DFT results

formula, symmetry, method, remark, result
GdHO, P4/nmm, SevenNet-0 (machine-learned potential), -, Voigt–Reuss–Hill shear modulus 60.93 GPa; VRH-averaged elastic modulus E 158.9 GPa; C11 255.3 GPa; C12 110.5 GPa; C13 88.76 GPa; C33 165.0 GPa
Ag4BaMg2, I4/mmm, PET-OMAD-S (machine-learned potential), -, Voigt–Reuss–Hill shear modulus 21.93 GPa; VRH-averaged elastic modulus E 57.64 GPa; C11 91.28 GPa; C12 44.66 GPa; C13 26.37 GPa; C33 89.27 GPa
Ta3Nb2Au, P4/mmm, SevenNet-l3i5 (machine-learned potential), doubtful: it relaxed to a cell whose proportions differ from the given one's by over 8%, Voigt–Reuss–Hill shear modulus 31.60 GPa; VRH-averaged elastic modulus E 89.78 GPa; C11 226.6 GPa; C12 165.6 GPa; C13 174.6 GPa; C33 214.1 GPa
H5KMgNa2, Immm, PET-OMat-S (machine-learned potential), -, Voigt–Reuss–Hill shear modulus 18.39 GPa; VRH-averaged elastic modulus E 44.44 GPa; Poisson's ratio νH in the Hill approximation 0.209; longitudinal wave speed cL in a polycrystal 5.798 km s⁻¹; vt (polycrystal) 3.518 km s⁻¹; θD^el 477.8 K
C4TaV2W, R3m, PET-OMat-S (machine-learned potential), -, Voigt–Reuss–Hill shear modulus 175.2 GPa; VRH-averaged elastic modulus E 437.6 GPa; C11 522.0 GPa; C12 168.4 GPa; C13 187.0 GPa; C33 489.0 GPa
ordered PbGe0.25Sn0.75, P-43m, PET-OMat-S (machine-learned potential), -, Voigt–Reuss–Hill shear modulus 11.38 GPa; VRH-averaged elastic modulus E 30.42 GPa; C11 40.69 GPa; C12 26.08 GPa; C44 15.32 GPa; Poisson's ratio νH in the Hill approximation 0.336
Y2ErAuZn2, P-3m1, PET-OMat-S (machine-learned potential), -, Voigt–Reuss–Hill shear modulus 32.12 GPa; VRH-averaged elastic modulus E 83.27 GPa; C11 116.0 GPa; C12 47.73 GPa; C13 41.87 GPa; C33 117.5 GPa
PdTa3, Cmmm, EAM (force field), doubtful: it relaxed to a cell whose proportions differ from the given one's by over 8%, Voigt–Reuss–Hill shear modulus 53.15 GPa; VRH-averaged elastic modulus E 144.9 GPa; Poisson's ratio νH in the Hill approximation 0.363; longitudinal wave speed cL in a polycrystal 4.018 km s⁻¹; vt (polycrystal) 1.865 km s⁻¹; θD^el 240.2 K
ordered In0.2Ga0.8Sb, I-4m2, PBEsol, -, Voigt–Reuss–Hill shear modulus 27.83 GPa; VRH-averaged elastic modulus E 70.27 GPa; C11 90.47 GPa; C12 20.97 GPa; C13 36.29 GPa; C33 76.20 GPa
CaO6PbS, P312, PET-MAD-S 1.6 (machine-learned potential), -, Voigt–Reuss–Hill shear modulus 53.33 GPa; VRH-averaged elastic modulus E 137.9 GPa; C11 253.6 GPa; C12 139.2 GPa; C13 45.66 GPa; C33 131.4 GPa
Ba2Bi2O2Se3, C2/m, SevenNet-l3i5 (machine-learned potential), -, Voigt–Reuss–Hill shear modulus 15.84 GPa; VRH-averaged elastic modulus E 40.13 GPa; highest Γ-point phonon frequency of the simulation cell 513.8 cm^-1; Poisson's ratio νH in the Hill approximation 0.267; longitudinal wave speed cL in a polycrystal 2.778 km s⁻¹; vt (polycrystal) 1.567 km s⁻¹
AlGaGe2O8Sr, P3, PBEsol, -, Voigt–Reuss–Hill shear modulus 24.89 GPa; VRH-averaged elastic modulus E 68.20 GPa; highest Γ-point phonon frequency of the simulation cell 1030 cm^-1; Poisson's ratio νH in the Hill approximation 0.370; longitudinal wave speed cL in a polycrystal 5.540 km s⁻¹; vt (polycrystal) 2.518 km s⁻¹
As3CsMg4, P4/mmm, PET-OMAD-S (machine-learned potential), -, Voigt–Reuss–Hill shear modulus 18.39 GPa; VRH-averaged elastic modulus E 45.41 GPa; C11 71.52 GPa; C12 18.85 GPa; C13 13.74 GPa; C33 35.99 GPa
Ga3BP3Sb, Amm2, PET-MAD-S 1.6 (machine-learned potential), -, Voigt–Reuss–Hill shear modulus 56.51 GPa; VRH-averaged elastic modulus E 138.3 GPa; Poisson's ratio νH in the Hill approximation 0.224; calculated Vickers hardness (empirical relation) 8.534 GPa; longitudinal wave speed cL in a polycrystal 5.882 km s⁻¹; vt (polycrystal) 3.508 km s⁻¹
TaVGe2Si2, Amm2, PET-MAD-S 1.6 (machine-learned potential), -, Voigt–Reuss–Hill shear modulus 120.8 GPa; VRH-averaged elastic modulus E 286.7 GPa; Poisson's ratio νH in the Hill approximation 0.186; longitudinal wave speed cL in a polycrystal 6.126 km s⁻¹; vt (polycrystal) 3.804 km s⁻¹; θD^el 513.6 K
AgAuGa2Se4, P2/m, MACE-MPA-0+D3(BJ) (machine-learned potential), -, Voigt–Reuss–Hill shear modulus 5.47 GPa; VRH-averaged elastic modulus E 14.63 GPa; highest Γ-point phonon frequency of the simulation cell 259.2 cm^-1; mixing energy relative to AuGaSe2 and AgGaSe2 in the P42/m structure -0.869 meV/atom; Poisson's ratio νH in the Hill approximation 0.337; longitudinal wave speed cL in a polycrystal 2.009 km s⁻¹
Bi3O12Sb3W, R3, MACE-MPA-0 (machine-learned potential), -, Voigt–Reuss–Hill shear modulus 17.82 GPa; VRH-averaged elastic modulus E 44.89 GPa; highest Γ-point phonon frequency of the simulation cell 783.4 cm^-1; mixing energy relative to Bi6WO12 and Sb6WO12 in the R-3 structure 12.86 meV/atom; Poisson's ratio νH in the Hill approximation 0.259; longitudinal wave speed cL in a polycrystal 2.741 km s⁻¹
Cd2HgS2Te, P3m1, Stillinger-Weber (force field), -, Voigt–Reuss–Hill shear modulus 25.28 GPa; VRH-averaged elastic modulus E 65.63 GPa; C11 88.16 GPa; C12 37.28 GPa; C13 34.96 GPa; C33 97.04 GPa
barium hexafluoropalladate(IV), Fm-3m, PBEsol, -, Voigt–Reuss–Hill shear modulus 14.80 GPa; VRH-averaged elastic modulus E 39.95 GPa; C11 110.4 GPa; C12 11.22 GPa; C44 4.50 GPa
CdAlInSeTe3, P1, PET-OMat-S+D3(BJ) (machine-learned potential), -, Voigt–Reuss–Hill shear modulus 17.22 GPa; VRH-averaged elastic modulus E 43.17 GPa; highest Γ-point phonon frequency of the simulation cell 341.5 cm^-1; mixing energy relative to CdAl2SeTe3 and CdIn2SeTe3 in the P1 structure -4.435 meV/atom; Poisson's ratio νH in the Hill approximation 0.254; longitudinal wave speed cL in a polycrystal 3.107 km s⁻¹
AsGa6N5, P31m, SevenNet-0+D3(BJ) (machine-learned potential), -, Voigt–Reuss–Hill shear modulus 45.24 GPa; VRH-averaged elastic modulus E 119.7 GPa; C11 165.5 GPa; C12 82.07 GPa; C13 76.63 GPa; C33 219.5 GPa
lithium aluminum diselenide, P-4m2, PET-MAD-S 1.6 (machine-learned potential), -, Voigt–Reuss–Hill shear modulus 21.72 GPa; VRH-averaged elastic modulus E 55.47 GPa; C11 94.27 GPa; C12 9.97 GPa; C13 26.79 GPa; C33 60.33 GPa
CuHgNaSSe3Si, P1, SevenNet-0 (machine-learned potential), -, Voigt–Reuss–Hill shear modulus 7.78 GPa; VRH-averaged elastic modulus E 21.52 GPa; Poisson's ratio νH in the Hill approximation 0.382; longitudinal wave speed cL in a polycrystal 2.912 km s⁻¹; vt (polycrystal) 1.272 km s⁻¹; θD^el 145.8 K
CdZn3Se3Te, Pmm2, Stillinger-Weber (force field), -, Voigt–Reuss–Hill shear modulus 30.67 GPa; VRH-averaged elastic modulus E 79.81 GPa; Poisson's ratio νH in the Hill approximation 0.301; longitudinal wave speed cL in a polycrystal 4.424 km s⁻¹; vt (polycrystal) 2.361 km s⁻¹; θD^el 267.1 K